Calculated properties

## Y6Bi3TeSe2 (C2/m), (010) surface, 19.2 Å film
GGA-PBEsol results
DOS near EF (about ±0.2 eV): 0.501 states/eV per atom

## TiSiSb (P4/nmm, tetragonal)
DFT-LDA results
DOS near EF (about ±0.2 eV): 0.464 states/eV per atom

## (101) RuNi₂Ga₃ surface (P4/mmm, tetragonal), 8.4 Å thin film
r²SCAN results
DOS near EF (about ±0.2 eV): 0.508 states/eV per atom

## InB₂P₂As (P3m1, trigonal)
GGA-PBEsol results
DOS near EF (about ±0.2 eV): 0.221 states/eV per atom
arithmetic mean of the Voigt and Reuss shear moduli: 42.12 GPa
isotropic Young's modulus in the Voigt–Reuss–Hill (VRH) scheme: 109.9 GPa
second-order elastic constant C11: 144.3 GPa
second-order elastic constant C12: 25.54 GPa
second-order elastic constant C13: 86.71 GPa

## (101̄0) Sr₃RhIn₃Sn₂ surface (P6̄2m, hexagonal), 6.7 Å thin film
r²SCAN results
DOS near EF (about ±0.2 eV): 1.090 states/eV per atom

## (001) TaNb₁₁ surface (Immm, orthorhombic), 4.9 Å thin film
GGA-PBEsol results
DOS near EF (about ±0.2 eV): 0.843 states/eV per atom

## (100) TaPd₂ surface (Immm, orthorhombic), 7.1 Å thin film
HSE results
DOS near EF (about ±0.2 eV): 0.559 states/eV per atom

## Pd2AuSn4 (C2/m), (110) surface, 11.2 Å film
r²SCAN results
DOS near EF (about ±0.2 eV): 0.387 states/eV per atom

## (101) MoAl₄ surface (I4/m, tetragonal), 12.4 Å thin film
DFT-LDA results
DOS near EF (about ±0.2 eV): 0.551 states/eV per atom

## (100) Ca₂Ni₂Zn surface (Immm, orthorhombic), 4.1 Å thin film
DFT-LDA results
DOS near EF (about ±0.2 eV): 0.606 states/eV per atom

## (100) ZrFe₄Si₂ surface (P4₂/mnm, tetragonal), 6.8 Å thin film
r²SCAN results
DOS near EF (about ±0.2 eV): 0.483 states/eV per atom
DOS spin polarization near EF: -26.58 %
maximum atom-resolved spin moment: 3.007 μB

## (110) Sc₄TiIr₅ surface (P4/mmm, tetragonal), 6.5 Å thin film
r2SCAN+SOC results
DOS near EF (about ±0.2 eV): 0.637 states/eV per atom

## Ag2Cu3Al2 (C2/m), (001) surface, 20.8 Å film
GGA-PBEsol results
DOS near EF (about ±0.2 eV): 0.284 states/eV per atom

## (001) TaNb₄ surface (I4/m, tetragonal), 4.9 Å thin film
GGA-PBEsol results
DOS near EF (about ±0.2 eV): 0.850 states/eV per atom

## Sc₅Co₄Pd (P4/mmm, tetragonal)
vdW-DF2 results
DOS near EF (about ±0.2 eV): 0.640 states/eV per atom

## HfZr₂N (Immm, orthorhombic)
OFR2 results
DOS near EF (about ±0.2 eV): 0.531 states/eV per atom
avg. Fermi velocity vF: 3.764 10⁵ m/s

## (112̄0) Ti₂Nb₂C₃N surface (R3̄m, rhombohedral), 4.6 Å thin film
r2SCAN+SOC results
DOS near EF (about ±0.2 eV): 0.466 states/eV per atom

## (010) TiNi₂CuAl₂ surface (Amm2, orthorhombic), 6.3 Å thin film
GGA-PBEsol results
DOS near EF (about ±0.2 eV): 0.740 states/eV per atom

## (001) TiNb₂Si₆ surface (C222, orthorhombic), 6.6 Å thin film
r2SCAN+SOC results
DOS near EF (about ±0.2 eV): 0.873 states/eV per atom

## YbIr (Pm-3m)
r2SCAN+SOC results
remark: doubtful
DOS near EF (about ±0.2 eV): 5.740 states/eV per atom

## (100) V₂Sn surface (I4/mmm, tetragonal), 8.1 Å thin film
GGA-PBEsol results
DOS near EF (about ±0.2 eV): 0.882 states/eV per atom

## (100) BaAu₂GaAl surface (I4̄m2, tetragonal), 6.7 Å thin film
r2SCAN+D3(BJ)-ATM+SOC results
DOS near EF (about ±0.2 eV): 0.467 states/eV per atom

## (101) Hf₄Ru₅Sn surface (P4/mmm, tetragonal), 9.5 Å thin film
GGA-PBEsol results
DOS near EF (about ±0.2 eV): 0.510 states/eV per atom

## FeIr₂Pd (R3̄m, rhombohedral)
GGA-PBEsol results
DOS near EF (about ±0.2 eV): 1.038 states/eV per atom
avg. Fermi velocity vF: 4.328 10⁵ m/s
DOS spin polarization near EF: 14.55 %
arithmetic mean of the Voigt and Reuss shear moduli: 147.5 GPa
isotropic Young's modulus in the Voigt–Reuss–Hill (VRH) scheme: 376.9 GPa
second-order elastic constant C11: 533.1 GPa